Formula; Symmetry; Method; Result
Ce3Nd4SmN8; R-3m; r²SCAN; "average Bader charge of Ce 1.85 e; average Bader charge of Nd 1.77 e; average Bader charge of Sm 1.82 e; average Bader charge of N -1.80 e"
SrCa2Ti2O7; P42/mnm; r²SCAN; "average Bader charge of Sr 1.62 e; average Bader charge of Ca 1.59 e; average Bader charge of Ti 2.33 e; average Bader charge of O -1.35 e"
neodymium monosulfide (NdS); Fm-3m; r²SCAN; "average Bader charge of Nd 1.61 e; average Bader charge of S -1.61 e"
FeNbO4; I-4m2; r2SCAN+U; "average Bader charge of Fe 1.95 e; average Bader charge of Nb 2.92 e; average Bader charge of O -1.22 e"